Within rVV10, Sn4Si4Te9S3 (P1) is found to have a crystallographic density Dx of 4.760 g cm⁻³, a nearest-neighbor distance averaged over all atoms of 2.490 Å, a unit-cell parameter a of 7.746 Å, a unit cell dimension b of 7.820 Å and a cell parameter along the c axis of 10.89 Å. Co2RuAl (Fm-3m) was studied in PBEsol, where its crystallographic density Dx equals 8.496 g cm⁻³, its nearest-neighbor distance averaged over all atoms equals 2.499 Å, its unit-cell parameter a equals 5.772 Å and its average distance from the Ru site to its 8 nearest neighbors equals 2.499 Å. Ti2CrCN2 (P3m1) was studied in PBE, where its crystallographic density Dx equals 5.489 g cm⁻³, its nearest-neighbor distance averaged over all atoms equals 2.076 Å, its unit-cell parameter a equals 3.015 Å, its cell parameter along the c axis equals 7.214 Å and its average distance from the Cr site to its 6 nearest neighbors equals 2.101 Å. TaTiCN (P3m1) was studied in PBE, where its crystallographic density Dx equals 9.663 g cm⁻³, its nearest-neighbor distance averaged over all atoms equals 2.212 Å, its unit-cell parameter a equals 3.061 Å, its cell parameter along the c axis equals 5.395 Å and its average distance from the Ti site to its 6 nearest neighbors equals 2.207 Å.